Calculated properties

Ru(dmpd)2 adsorbed on Ru(0001) precovered with 7.5 O per nm² (1.59 nm² cell, dmpd: 2,4-dimethylpentadienyl) was studied in r2SCAN+rVV10//rev-vdW-DF2 (remark: the same calculation in rev-vdW-DF2 missed its lab check on clean surfaces), where its change in E_ads with respect to the pristine surface (positive = less strongly bound) equals 0.51 eV.